Computed values

PBEsol ΔSCF on r2SCAN+rVV10 geometries run on bare Pd(111) slab, surface Pd atom (bonded to 9 Pd, and to 2 C of the adsorbate; 0.1 Å above the adsorbate-free surface's top heavy atom; one of 2 alike) beside intact adsorbed pyridine, surface coverage 0.95 nm⁻² (remark: its lab check passed, but had no case like this) finished: BE(Pd 3d5/2) relative to the Fermi edge with single-line experimental calibration = 335.64 eV, Pd 3d5/2 relative binding energy (substrate line set to zero) = 0.56 eV
PBE0-D3(BJ) on r2SCAN+rVV10 geometries run on BPSG dielectric containing three boron and two phosphorus atoms per 14 silicon atoms (represented by Si28B6P4O75), reaction Si-O + H2S → Si-SH + H-O of one molecule with one Si-O bond, mean value for 3 representative bonds (remark: barely checked against measurements; the glass is a bond-switching model; probably about 0.2 eV too low, to judge by coupled cluster on molecules) finished: barrier height ΔE‡ relative to the infinitely separated molecule and glass = 2.15 eV, E_a (from the molecule's lowest state next to the bond) = 1.98 eV
r2SCAN+rVV10 run on hydroxylated monoclinic HfO2 (-111) with terminal and bridging OH densities of 2.3 and 2.3 nm⁻² respectively, reaction O-HfCl3* + O → O-HfOCl2* + Cl (ligand's substitution by a radical; following O-H* + HfCl4 → O-HfCl3* + HCl; the grafted Hf is bonded to two O and one OH of the surface), A_cell = 1.31 nm² finished: change in zero-point energy from isolated reactants to isolated products = 0.02 eV
HSE06 hybrid DFT run on N_O defect in a-Ga-Zn-O (Ga/Zn = 1/2), threefold O site in the pristine host, with Ga at 1.77 Å and Zn at 1.90 and 1.96 Å (remark: a learned potential made the glass; not checked against measurements, and a related check on crystals missed; the RPA puts such levels lower in energy; one site in one model) finished: (1−/1+) defect level below the bottom of the conduction band = 0.85 eV
r2SCAN+rVV10 run on otherwise clean InN(11-20) surface, reaction H2O(g) + CH3* → OH* + CH4(g) (exchange with a surface group; the molecule's H atom bonds to the surface group's C atom, and the rest of the molecule stays on the surface) at a surface In atom, with an H-terminated N neighbour, 1.40 nm² supercell (remark: not checked against measurements) finished: transition-state energy relative to the adsorbed state = 1.22 eV, E_TS relative to separated reactants = -0.22 eV
PBE0-D3(BJ)//ωB97X-D3(BJ) run on reaction MoOCl3(g) + Si2Cl6(g) → MoO(SiCl3)Cl2(g) + SiCl4(g) (remark: not checked against measurements) finished: ΔH_r(T = 298 K) = -26.6 kJ/mol
rev-vdW-DF2 with HSE06 band edges run on cubic SrTiO3 in Pm-3m, No. 221, Pt_Sr defect, each chemical potential set to the energy per atom of the pure element (remark: not checked against measurements) finished: formation energy for E_F in the middle of the band gap = 8.01 eV, preferred defect charge q with the electron chemical potential at mid-gap = 0.00 e
HSE06 on r2SCAN geometries run on non-crystalline In–Ga–Zn oxide with [In]:[Ga]:[Zn] = 1:2:1, Ga atom (bonded to 4 O; 3.28 Å from the defect) at interstitial H (charge +1; as a hydroxyl; nearest metals Ga at 2.3 Å, Ga at 2.4 Å, In at 2.8 Å, Ga at 2.9 Å and In at 3.0 Å) (remark: such values missed their lab check; a learned potential made the glass; includes a lasting rearrangement of the glass) finished: ⁷¹Ga quadrupolar coupling constant C_Q = 25.9 MHz
r2SCAN+rVV10 run on GaN(0001) surface precovered with 3/4 ML OH and 1/4 ML H2O atop Ga, with 1.9 HF per nm² then adsorbed, 1.05 nm² slab cell (remark: a rebuilt layer, which a real surface needn't reach; the polar slab has an unscreened field; the starting surface has a lower form) finished: mean net atomic charge (Bader) before modification, surface N that gains 1 added H neighbors = -1.66 e, mean net atomic charge (Bader) after modification, surface N with 1 added H neighbours = -1.50 e, mean N–Ga back-bond length before modification, for back bonds that stay intact, surface N bonded to 1 of the added H = 1.942 Å, average length of the unbroken N–Ga back bonds after surface modification, for surface N atoms with 1 added H attached = 1.938 Å
LC-ωPBE-D3(BJ)/SMD//B3LYP-D4 run on aqueous-phase reaction Si(CH2CH2CF3)(OH)2-OSiH3 + HF + H3O⁺ breaking the Si-O bond (cluster model of a low-k film or silane monolayer), associative reaction path, 1 M etchant as a preformed complex, 3 added explicit waters (remark: this method missed its lab check) finished: maximum Gibbs energy rise from the reactants or any minimum to a later transition state at 25 °C = 76.1 kJ/mol, common logarithm of the transition-state theory (TST) rate per bond per second with 1 molar pre-associated etchant at 25 °C = -0.5
r2SCAN molecular dynamics run on (100) face of TiN with no adsorbed species, one impact of a neutral 5 eV O atom, normal incidence, impact line 1.08 Å from a top N atom and 1.12 Å from a Ti atom 0.2 Å below the top, slab at 0 K, at peak force on the projectile (remark: one trajectory, not a mean) finished: F_projectile = 29.5 eV/Å, projectile–nearest Ti distance = 1.36 Å, depth of the projectile relative to the highest host atom (positive below, negative above) = -0.85 Å
HSE06 on r2SCAN geometries run on amorphous gallium-zinc oxide (5:1 Ga:Zn), O atom (bonded to 3 Ga and 1 Zn; to 3 Ga without the defect; 2.32 Å from the defect) at an O vacancy (charge +2; the missing O was bonded to 2 Ga and 1 Zn; nearest metals Ga at 1.8 Å, Zn at 2.4 Å, Ga at 2.5 Å, Ga at 3.2 Å and Ga at 3.5 Å) (remark: such values missed their lab check; a learned potential made the glass) finished: ¹⁷O quadrupole coupling C_Q (eQV_zz/h) = 3.75 MHz
harmonic transition-state theory on optB88-vdW//rev-vdW-DF2 run on reaction Rh(C2H4)2(Cp)* → Rh(cyclo[CCHCHCHCH])(C2H4)2* + H* on Rh(211) (remark: the same calculation in rev-vdW-DF2 missed its lab check on barriers; an adsorbate's ring lies on the surface, and has nearly left its metal; the barrier may be far too high, as the path may not begin at the reactant's lowest pose; only an estimate, as no saddle converged) finished: log10 of the forward rate constant in s⁻¹ at 200 °C = 9.6, log10 of the forward rate constant in s⁻¹ at 300 °C = 10.3, log10 of the forward rate constant in s⁻¹ at 400 °C = 10.9, common logarithm of the rate constant of the back reaction in s⁻¹ per site, at 300 °C and unit coverages = -2.5
r2SCAN+rVV10 with HSE06 band edges run on GeAsSe in Pnna, No. 52, Au_i defect, growth conditions chosen to minimise the dopant's formation energy, Au chemical potential -0.03 eV referenced to the element (remark: a lower state may be missing; not checked against measurements) finished: ΔE_f(q = +3) with the Fermi energy at the VBM = 0.18 eV, ΔE_f(q = +1) with the Fermi energy at the VBM = -0.23 eV, ΔE_f(q = 0) with the Fermi energy at the VBM = 1.92 eV, ΔE_f(q = -1) with the Fermi energy at the VBM = 3.37 eV, formation energy for E_F in the middle of the band gap = 0.90 eV
r2SCAN meta-GGA run on alpha-quartz SiO2 in P3221, No. 154, N_O-S_O associate, lowest-energy structure taken separately for each charge (remark: the supercell may bias an open shell's anisotropy; not checked against measurements) finished: P_min (q = 0), lowest principal value of the elastic dipole tensor P_ij (P > 0 for expansion) = 2.0 eV, median of the three elastic dipole tensor eigenvalues for the defect with charge 0 (positive when the crystal tends to expand) = 3.6 eV, elastic dipole tensor, max. principal value (q = 0, > 0 for expansion) = 8.6 eV
r2SCAN meta-GGA run on zinc-blende GaAs in F-43m, O on As's site next to a vacancy of Ga, charge 0, C3v symmetry, atom: the defect's O, with 3 Ga as neighbours (remark: a nearby empty level may soften the modes too much; another spin is lower in r2SCAN) finished: maximum eigenvalue of the atom's 3×3 on-site Hessian block (all other atoms frozen) = 9.40 eV/Å², second-largest eigenvalue of the single-atom Hessian (all other atoms frozen) = 9.35 eV/Å², on-site force constant along the softest direction (all other atoms fixed) = 3.92 eV/Å²
LAK on r2SCAN geometries run on amorphous In-Zn oxide (In:Zn = 1:1), O atom (bonded to 1 In and 2 Zn; 2.90 Å from the defect) at an O vacancy (charge +2; the missing O was bonded to 4 In; nearest metals In at 1.7 Å, In at 2.5 Å, In at 2.7 Å, In at 2.7 Å and Zn at 3.5 Å) (remark: such values missed their lab check; a learned potential made the glass; the structure isn't a minimum in HSE06) finished: ¹⁷O quadrupole coupling C_Q (eQV_zz/h) = 4.41 MHz
r2SCAN+rVV10 run on Si(100)-(2×1):H with one H bonded to each Si of every dimer, band of the symmetric C-H stretch of CH3 bonded to N (2 modes per cell) at the reacting site after the step Si-H* + Mo(NtBu)2(NMe2)2 → Si-Mo(NtBu)2(NMe2)* + HNMe2, 1.2 nm² per periodic cell (remark: the product may have lower forms) finished: mean length of the bonds involved in the stretch = 1.099 Å, Cartesian IFC between the bonded atoms in the bond direction = 28.0 eV/Å²
r2SCAN+rVV10 run on InGaZnO4 in non-crystalline form, reaction In-O + HF → In-F + H-O of one molecule with one In-O bond, one 2.12 Å bond, chosen for its low-lying saddle point, between the attacked In (bonded to 6 O) and the leaving O (bonded to 1 Zn and 2 In, at 116° and 138° to the bond) (remark: a learned potential made the glass; the molecule falls apart with no barrier; the attacked bond doesn't fully break) finished: computed product-state energy gap of the cell at the Gamma point = 1.36 eV
r2SCAN+rVV10 run on Zr on S's site in free-standing monolayer 2H-WS2 (remark: such values missed their lab check) finished: (0/1+) defect level above the top of the valence band = 0.14 eV, (0/1+) defect level below the bottom of the conduction band = 1.83 eV, defect level ε(+1/0) with respect to the vacuum level = -5.81 eV
HSE06 ΔSCF on r2SCAN+rVV10 geometries run on (0001)-oriented AlN with three-quarters of a monolayer of fluorine atoms, referenced to the topmost aluminum layer, surface Al atom (bonded to F and 3 N; 1.7 Å below the adsorbate-free surface's top heavy atom; one of 3 alike) beside intact adsorbed SiMe3Cl, surface coverage 1.00 nm⁻² (remark: its lab check passed, but had no case like this; the slab has an unscreened polarization field; the slab's own field lowers the top's lines by roughly 0.55 eV against the substrate's; at best metastable, as a reacted form is lower; a bond of the surface opens) finished: Al 2p3/2 relative binding energy (substrate line set to zero) = -0.32 eV
HSE06 hybrid DFT run on ordered Ga0.75Al0.25P in P-43m, No. 215, Li_Al defect, ordered alloy finished: shortest Li–P bond length, q = -2 = 2.35 Å, magnitude of the Li displacement from its lattice site for defect charge -2 = 0.01 Å
r2SCAN+rVV10 run on (001)-oriented polar orthorhombic ZrO2 (space group Pca2_1) between short-circuited (110)-oriented aluminum electrodes, 8 cation planes thick, fcc Al strained to fit the film, abrupt single-domain model, polarization counted from cubic fluorite, polarized from bottom to top, with one O moved from the film's outermost layer into the electrode at the top interface, one per 80 Å², neutral cell, planes counted from the interface that the polarization points away from (remark: not checked against measurements; the electrode is strained by up to 6.5%; an electrode reconstructed) finished: local cation–anion polar displacement normal to the interface at cation plane 2 = 0.27 Å, local cation–anion polar displacement normal to the interface at cation plane 3 = 0.28 Å, local cation–anion polar displacement normal to the interface at cation plane 4 = 0.28 Å, local cation–anion polar displacement normal to the interface at cation plane 5 = 0.29 Å, local cation–anion polar displacement normal to the interface at cation plane 6 = 0.28 Å, local cation–anion polar displacement normal to the interface at cation plane 7 = 0.29 Å
HSE06 on r2SCAN geometries run on amorphous indium-gallium oxide (1:1 In:Ga), In atom (bonded to 5 O; 3.53 Å from the defect) at interstitial H (charge -1; as H on metal; nearest metals Ga at 1.5 Å, In at 2.0 Å, In at 2.8 Å, Ga at 3.1 Å and In at 3.5 Å) (remark: such values missed their lab check, which had only other elements; a learned potential made the glass; usually not the lowest form at this charge) finished: C_Q(¹¹⁵In) = 328 MHz
HSE06 ΔSCF on r2SCAN+rVV10 geometries run on dimer-reconstructed Si0.5Ge0.5(100) bearing OH on Si and H on Ge in all dimers, in an alternating left-right pattern along the row, F atom (bonded to Cl; accepting an H bond from O; one of 3 alike) of intact adsorbed ClF3, surface coverage 0.82 nm⁻² (remark: not checked against measurements; one random arrangement of the alloy; at best metastable, as a reacted form is lower; less sure, as electrons probably drifted into a level that the hole pulls down) finished: core-level F 1s binding-energy shift relative to F bonded to Cl in gaseous ClF3, a mean over 3 such atoms = -4.90 eV
r2SCAN meta-GGA run on non-crystalline In–Ga–Zn oxide with [In]:[Ga]:[Zn] = 3:1:1, O atom (neighbours Ga at 1.84 Å (which has 4 O), Ga at 1.98 Å (5 O), In at 2.14 Å (6 O); 2.47 Å from the defect) at interstitial H (charge -1; as H on metal; nearest metals Ga at 1.8 Å, In at 1.9 Å, Zn at 3.0 Å, In at 3.4 Å and In at 3.4 Å) (remark: such values missed their lab check; a learned potential made the glass; usually not the lowest form at this charge) finished: ¹⁷O quadrupole coupling C_Q (eQV_zz/h) = 3.50 MHz, asymmetry η_Q of the quadrupole coupling tensor = 0.66
r2SCAN meta-GGA run on TiAl in P4/mmm, No. 123, L1_0 phase compressed along [001] with lateral and shear stresses relaxed finished: lateral strain normal to both the load axis and [100] at 0.8% axial compression = 0.3 %, lateral strain normal to both the load axis and [100] at 2% axial compression = 0.7 %, lateral strain normal to both the load axis and [100] at 4% axial compression = 1.4 %, lateral strain normal to both the load axis and [100] at 6% axial compression = 2.2 %, lateral strain normal to both the load axis and [100] at 8% axial compression = 3.1 %, lateral strain normal to both the load axis and [100] at 10% axial compression = 4.0 %
LAK on r2SCAN geometries run on amorphous indium-zinc oxide (2:1 In:Zn), In atom (bonded to 5 O; 3.58 Å from the defect) at an O vacancy with one H 3.1 Å away (charge -1; as H on metal; the missing O was bonded to 3 In; the metals nearest to the vacant site are In at 1.5 Å, In at 2.1 Å, In at 2.4 Å, Zn at 2.4 Å and In at 3.6 Å) (remark: such values missed their lab check, which had only other elements; a learned potential made the glass; it may ionize in a larger cell; metals trap two of the electrons, and in HSE06 such forms are almost never as stable as charge +1; includes a lasting rearrangement of the glass) finished: C_Q(¹¹⁵In) = 314 MHz
harmonic transition-state theory on optB88-vdW//rev-vdW-DF2 run on Langmuir–Hinshelwood step Al(CH3)2* + WCl6* → Al(CH3)2Cl* + WCl5* on W(110) (remark: the same calculation in rev-vdW-DF2 missed its lab check on barriers; no saddle was found on the path; further bonds break past the saddle) finished: log10 of the forward reaction rate per site in s⁻¹ at unit coverages and 200 °C = 13.0, log10 of the forward reaction rate per site in s⁻¹ at unit coverages and 300 °C = 13.1, log10 of the forward reaction rate per site in s⁻¹ at unit coverages and 400 °C = 13.1, common logarithm of the rate constant of the back reaction in s⁻¹ per site, at 300 °C and unit coverages = -16.3
r2SCAN-D4/SMD//B3LYP-D4 run on aqueous cleavage of the Si-Si bond of SiH2-SiH2 in the ring SiH2(SiH2)4 (a cluster model of amorphous silicon) by water, direct pathway with no adduct intermediate, in pure water, 3 extra water molecules treated explicitly (remark: this method missed its lab check) finished: maximum Gibbs energy rise from the reactants or any minimum to a later transition state at 25 °C = 109.1 kJ/mol, log10 of the per-bond transition state theory rate in s⁻¹ at 25 °C in pure H2O = -6.3
r2SCAN-D4//ωB97X-D3(BJ) run on gas-phase dissociative ionization e⁻ + YCp2H → YCp2 + H⁺ + 2 e⁻ (remark: not checked against measurements) finished: reaction threshold energy from thermochemistry at 0 K = 16.69 eV
HSE06 hybrid DFT run on HfO2/SiO2 on Si(110), O atom (bonded to 3 Hf at 1.97 to 2.27 Å; 2.7 Å from the defect's centre; 1.2 Å into the amorphous HfO2 from the SiO2/HfO2 interface nearest the channel's upper face) at an O vacancy (charge +2; 0.9 Å into the amorphous HfO2 from the SiO2/HfO2 interface nearest the channel's upper face) in a stack (remark: one small model of the interface; includes a wider rearrangement of the stack) finished: ground-state O partial charge from intrinsic atomic orbitals = -0.75 e